Relaxed structures from a DFT study of interstitial Fe in HfZrO4 (P-1)

They can include metastable forms and reference structures, such as a clean host or a free molecule. Learned potentials proposed many of the starting structures, and made any amorphous part.

A periodic cell (FeHf12O48Zr12, net moment 2 μB), relaxed in HSE06 with forces of up to 0.13 eV/Å left:
73
Lattice="-6.0065 5.1987 -5.2178 -6.0416 -5.2094 -5.2139 -3.3502 0.0228 10.493" pbc="T T T"
O -8.626 -0.864 -6.968
Zr -10.439 0.255 -6.871
Hf -7.392 -2.402 -6.319
Hf -7.38 2.803 -6.305
O -9.09 1.649 -5.988
O -10.902 -1.277 -5.342
O -6.307 -3.947 -5.167
O -11.589 1.344 -5.196
O -6.218 1.299 -5.111
Fe -9.113 -0.222 -4.825
O -8.153 3.46 -4.442
O -8.076 -1.86 -4.321
Hf -9.921 2.378 -4.161
Zr -12.023 -0.164 -3.714
Zr -6.85 -0.159 -3.655
O -8.574 0.991 -3.341
O -5.389 3.878 -2.77
O -5.318 -1.355 -2.712
O -10.437 -1.316 -2.742
O -5.962 -3.805 -2.597
O -10.978 1.356 -2.482
O -5.797 1.378 -2.477
O -12.78 -0.852 -1.802
O -2.546 -0.894 -1.824
O -7.664 -0.788 -1.783
O -7.653 4.356 -1.798
Zr -14.515 0.231 -1.52
Zr -4.253 0.213 -1.513
Zr -9.39 0.254 -1.472
Hf -6.543 -2.358 -1.115
Hf -6.491 2.835 -1.075
O -8.298 -3.408 -0.842
O -3.074 1.724 -0.803
O -8.206 1.768 -0.774
O -4.943 -1.261 -0.108
O -10.073 -1.229 -0.089
O -5.408 1.263 0.124
O -10.517 1.301 0.157
O -12.368 -1.686 0.849
O -7.281 -1.689 0.801
O -7.191 3.497 0.811
Hf -8.983 -2.797 1.103
Hf -3.84 2.319 1.112
Hf -8.93 2.43 1.116
Zr -6.082 -0.217 1.531
Zr -0.965 -0.228 1.459
Zr -11.189 -0.172 1.573
O -7.793 -4.297 1.805
O -2.702 0.795 1.779
O -12.917 0.931 1.83
O -7.784 0.907 1.84
O -9.648 -1.318 2.531
O -4.517 -1.336 2.514
O -9.589 3.88 2.515
O -10.104 -3.833 2.749
O -4.96 1.377 2.745
O -10.094 1.364 2.775
O -6.811 -0.859 3.434
Zr -3.381 0.224 3.714
Zr -8.502 0.255 3.743
Hf -5.618 -2.359 4.155
Hf -5.584 2.854 4.151
O -7.334 -3.453 4.43
O -7.29 1.766 4.447
O -9.166 -1.244 5.135
O -4.035 -1.247 5.124
O -9.161 3.957 5.123
O -4.513 1.29 5.361
O -6.362 -1.694 6.034
Hf -8.109 -2.769 6.303
Hf -8.032 2.425 6.342
Zr -5.17 -0.199 6.764
O -6.876 0.898 7.065

A periodic cell (FeHf12O48Zr12, charge -2, net moment 2 μB), relaxed in HSE06 with forces of up to 0.16 eV/Å left:
73
Lattice="-6.0065 5.1987 -5.2178 -6.0416 -5.2094 -5.2139 -3.3502 0.0228 10.493" pbc="T T T"
O -8.539 -0.823 -6.993
Zr -10.261 0.261 -6.717
Hf -7.403 -2.392 -6.348
Hf -7.387 2.807 -6.293
O -9.067 1.706 -5.904
O -10.962 -1.25 -5.294
O -6.536 -3.849 -5.178
O -6.29 1.213 -5.089
O -11.397 1.289 -5.051
O -8.178 -1.694 -4.426
O -8.11 3.497 -4.394
Hf -9.858 -2.807 -4.122
Hf -9.798 2.394 -4.079
Zr -6.94 -0.273 -3.685
Zr -12.074 -0.2 -3.646
O -8.639 0.887 -3.344
O -5.4 -1.383 -2.707
O -10.49 -1.333 -2.69
O -5.285 3.825 -2.712
O -5.841 1.329 -2.466
O -5.881 -3.868 -2.429
O -10.96 1.353 -2.439
O -7.689 -0.892 -1.767
O -2.547 -0.888 -1.804
O -7.624 4.335 -1.787
O -12.786 -0.866 -1.727
Zr -9.384 0.232 -1.468
Zr -4.264 0.19 -1.517
Zr -14.537 0.252 -1.412
Hf -6.48 -2.384 -1.057
Hf -6.465 2.831 -1.061
O -3.149 1.776 -0.858
O -8.21 -3.467 -0.76
O -8.182 1.745 -0.768
O -10.041 -1.256 -0.079
O -4.913 -1.262 -0.091
O -5.399 1.273 0.144
O -10.496 1.31 0.15
O -7.205 3.477 0.85
O -12.268 -1.888 0.945
O -7.226 -1.721 0.857
Fe -13.539 -0.388 0.95
Hf -8.964 -2.822 1.139
Hf -8.935 2.411 1.132
Zr -6.054 -0.199 1.548
Zr -0.827 -0.162 1.505
Zr -11.121 -0.152 1.62
O -7.774 -4.321 1.83
O -7.772 0.875 1.824
O -2.629 0.928 1.825
O -12.71 1.149 2.081
O -4.463 -1.325 2.522
O -9.606 3.866 2.532
O -9.538 -1.352 2.568
O -10.146 -3.832 2.712
O -4.939 1.376 2.746
O -10.016 1.372 2.809
O -6.712 -0.755 3.473
Zr -3.333 0.243 3.7
Zr -8.494 0.213 3.767
Hf -5.604 -2.34 4.163
Hf -5.569 2.817 4.176
O -7.412 -3.238 4.274
O -7.319 1.757 4.454
O -3.986 -1.24 5.133
O -9.188 -1.25 5.162
O -9.192 3.845 5.15
O -4.482 1.268 5.339
O -6.322 -1.731 6.032
Hf -8.088 -2.918 6.243
Hf -8.073 2.305 6.373
Zr -5.15 -0.23 6.765
O -6.914 0.785 7.051

A periodic cell (FeHf12O48Zr12, charge +2, net moment 4 μB), relaxed in HSE06:
73
Lattice="-6.0065 5.1987 -5.2178 -6.0416 -5.2094 -5.2139 -3.3502 0.0228 10.493" pbc="T T T"
O -8.537 -0.888 -6.998
Zr -10.251 0.217 -6.722
Hf -7.378 -2.421 -6.28
Hf -7.341 2.8 -6.304
O -9.06 1.733 -6.019
O -10.946 -1.26 -5.288
O -6.276 -3.952 -5.084
O -6.219 1.25 -5.12
O -11.367 1.286 -5.094
O -8.105 -1.743 -4.389
O -8.062 3.471 -4.407
Hf -9.824 -2.81 -4.104
Hf -9.787 2.411 -4.128
Zr -6.914 -0.227 -3.686
Zr -11.975 -0.133 -3.676
O -8.627 0.878 -3.41
O -10.445 -1.328 -2.653
O -5.333 -1.347 -2.715
O -5.321 3.846 -2.71
O -5.826 -3.861 -2.475
O -10.946 1.362 -2.498
O -5.803 1.353 -2.485
O -7.63 -0.855 -1.777
O -2.491 -0.869 -1.809
O -7.623 4.336 -1.752
O -12.743 -0.894 -1.72
Zr -9.343 0.227 -1.529
Zr -4.231 0.215 -1.515
Zr -14.515 0.242 -1.438
Hf -6.463 -2.383 -1.078
Hf -6.438 2.805 -1.069
Hf -11.378 -2.367 -0.881
O -8.201 -3.45 -0.764
O -3.062 1.728 -0.786
O -8.212 1.765 -0.799
O -4.883 -1.257 -0.106
O -9.929 -1.225 -0.001
O -10.586 1.239 0.087
O -5.375 1.28 0.141
O -12.303 -1.751 0.884
O -7.171 -1.74 0.852
O -7.206 3.449 0.895
Hf -9.136 2.381 0.967
Hf -8.867 -2.822 1.177
Zr -6 -0.23 1.523
Zr -0.887 -0.214 1.539
Zr -11.172 -0.213 1.615
O -7.773 0.904 1.803
O -2.627 0.87 1.833
O -7.721 -4.345 1.865
O -12.884 0.869 1.863
O -4.461 -1.322 2.509
O -9.514 3.828 2.531
O -9.57 -1.349 2.583
Fe -7.233 2.609 2.648
O -10.07 1.342 2.739
O -10.047 -3.863 2.794
O -4.963 1.395 2.768
O -6.789 -0.841 3.437
Zr -3.315 0.228 3.715
Zr -8.541 0.145 3.761
Hf -5.642 -2.364 4.127
O -7.268 1.774 4.404
O -7.338 -3.447 4.451
O -4.046 -1.26 5.11
O -9.149 -1.273 5.179
O -9.099 3.942 5.158
O -4.421 1.284 5.407
O -6.309 -1.735 6.066
Hf -8.046 -2.803 6.381
Hf -8.036 2.417 6.368
Zr -5.153 -0.204 6.802
O -6.851 0.887 7.051

A periodic cell (FeHf12O48Zr12, net moment 2 μB), relaxed in DD-RSH-CAM with forces of up to 0.16 eV/Å left:
73
Lattice="-6.0065 5.1987 -5.2178 -6.0416 -5.2094 -5.2139 -3.3502 0.0228 10.493" pbc="T T T"
O -8.642 -0.877 -6.963
Zr -10.46 0.259 -6.886
Hf -7.396 -2.411 -6.312
Hf -7.38 2.802 -6.305
O -9.09 1.64 -5.971
O -10.899 -1.298 -5.355
O -6.298 -3.943 -5.163
O -11.586 1.358 -5.196
O -6.195 1.314 -5.103
Fe -9.064 -0.198 -4.893
O -8.165 3.477 -4.463
O -8.118 -1.854 -4.347
Hf -9.929 2.398 -4.154
Zr -12.017 -0.165 -3.719
Zr -6.823 -0.151 -3.637
O -8.589 0.987 -3.349
O -10.443 -1.316 -2.754
O -5.404 3.887 -2.781
O -5.309 -1.366 -2.704
O -5.967 -3.807 -2.598
O -10.968 1.363 -2.478
O -5.77 1.385 -2.47
O -12.789 -0.87 -1.821
O -2.55 -0.912 -1.841
O -7.675 -0.808 -1.803
O -7.67 4.335 -1.82
Zr -14.506 0.232 -1.523
Zr -9.384 0.25 -1.483
Zr -4.24 0.207 -1.509
Hf -6.546 -2.357 -1.112
Hf -6.494 2.835 -1.077
O -8.289 -3.424 -0.822
O -8.194 1.748 -0.76
O -3.064 1.695 -0.782
O -4.957 -1.257 -0.109
O -10.084 -1.229 -0.097
O -5.405 1.256 0.132
O -10.503 1.3 0.164
O -12.375 -1.662 0.834
O -7.297 -1.668 0.783
O -7.196 3.51 0.786
Hf -8.982 -2.798 1.105
Hf -3.852 2.303 1.119
Hf -8.925 2.43 1.113
Zr -6.097 -0.217 1.535
Zr -0.974 -0.225 1.457
Zr -11.194 -0.166 1.579
O -7.777 -4.272 1.826
O -2.698 0.805 1.8
O -7.775 0.926 1.866
O -12.907 0.952 1.855
O -9.671 -1.317 2.528
O -4.537 -1.328 2.511
O -9.596 3.883 2.505
O -10.089 -3.837 2.759
O -10.085 1.36 2.787
O -4.95 1.372 2.758
O -6.832 -0.879 3.418
Zr -3.376 0.224 3.719
Zr -8.503 0.259 3.753
Hf -5.624 -2.358 4.158
Hf -5.587 2.855 4.152
O -7.32 -3.473 4.453
O -7.272 1.749 4.471
O -9.165 -1.255 5.134
O -4.045 -1.251 5.117
O -9.175 3.959 5.114
O -4.5 1.29 5.374
O -6.372 -1.676 6.016
Hf -8.106 -2.769 6.306
Hf -8.019 2.432 6.345
Zr -5.172 -0.201 6.765
O -6.862 0.912 7.086

A periodic cell (FeHf12O48Zr12, charge -2), relaxed in DD-RSH-CAM with forces of up to 0.13 eV/Å left:
73
Lattice="-6.0065 5.1987 -5.2178 -6.0416 -5.2094 -5.2139 -3.3502 0.0228 10.493" pbc="T T T"
O -8.563 -0.845 -6.984
Zr -10.248 0.254 -6.731
Hf -7.401 -2.39 -6.34
Hf -7.353 2.822 -6.275
O -9.042 1.711 -5.932
O -10.97 -1.254 -5.305
O -6.443 -3.844 -5.162
O -6.291 1.235 -5.075
O -11.374 1.292 -5.061
O -8.172 -1.698 -4.428
O -8.106 3.501 -4.421
Hf -9.858 -2.802 -4.107
Hf -9.8 2.394 -4.099
Zr -6.968 -0.257 -3.676
Zr -12.076 -0.212 -3.675
O -8.635 0.906 -3.338
O -5.404 -1.369 -2.723
O -10.508 -1.32 -2.705
O -5.307 3.772 -2.713
O -10.955 1.348 -2.457
O -5.885 -3.851 -2.421
O -5.826 1.289 -2.45
O -12.84 -0.931 -1.827
O -7.709 -0.912 -1.799
O -2.545 -0.912 -1.811
O -7.653 4.309 -1.798
Zr -9.403 0.232 -1.466
Zr -4.242 0.189 -1.494
Zr -14.503 0.26 -1.472
Hf -6.494 -2.384 -1.058
Hf -6.472 2.82 -1.06
O -3.109 1.737 -0.809
O -8.191 -3.495 -0.737
O -8.146 1.687 -0.745
O -10.019 -1.301 -0.11
O -4.922 -1.265 -0.101
O -10.467 1.383 0.105
O -5.374 1.277 0.159
O -7.238 -1.694 0.825
O -7.23 3.504 0.796
O -12.331 -1.915 0.914
Fe -13.615 -0.349 1.034
Hf -8.967 -2.805 1.137
Hf -8.936 2.394 1.128
Zr -0.87 -0.166 1.542
Zr -11.142 -0.156 1.58
Zr -6.053 -0.201 1.555
O -7.747 -4.284 1.842
O -7.737 0.907 1.854
O -2.631 0.949 1.858
O -12.785 1.163 1.998
O -4.468 -1.326 2.512
O -9.609 3.876 2.53
O -9.533 -1.371 2.581
O -10.122 -3.842 2.73
O -10.001 1.393 2.816
O -4.933 1.379 2.774
O -6.745 -0.808 3.427
Zr -8.501 0.209 3.737
Zr -3.342 0.251 3.722
Hf -5.597 -2.35 4.162
Hf -5.596 2.834 4.194
O -7.375 -3.293 4.354
O -7.312 1.69 4.49
O -4.008 -1.229 5.129
O -9.202 -1.23 5.164
O -9.101 3.914 5.18
O -4.473 1.27 5.361
O -6.356 -1.662 6.01
Hf -8.115 -2.805 6.277
Hf -8.061 2.245 6.389
Zr -5.137 -0.226 6.772
O -6.886 0.797 7.105
